First-principles data

[harmonic transition-state theory on RPBE//rev-vdW-DF2] reaction Ru(Cp)* + O* → Ru* + cyclo[CH(O)CHCHCHCH]* on Ru(10-15) (remark: the saddle is only one stage's, and another may be higher; the barrier may be far too high, as the path may not begin at the reactant's lowest pose; DFT didn't follow the whole path): log10 k_fwd (s⁻¹ per site, unit coverages) at 200 °C = -12.9, log10 k_fwd (s⁻¹ per site, unit coverages) at 300 °C = -8.4, log10 k_fwd (s⁻¹ per site, unit coverages) at 400 °C = -5.2, 300 °C reverse rate constant per site at unit coverages, log10(k/s⁻¹) = 8.0
[harmonic transition-state theory on rev-vdW-DF2] MoH(CO)2(ads) → MoH(CO)(ads) + CO(ads) on Mo(110) (remark: this method missed its lab check on barriers): 200 °C forward rate constant, log10(k/s⁻¹) = 7.9, 300 °C forward rate constant, log10(k/s⁻¹) = 8.8, 400 °C forward rate constant, log10(k/s⁻¹) = 9.5, 300 °C reverse rate constant per site at unit coverages, log10(k/s⁻¹) = 11.2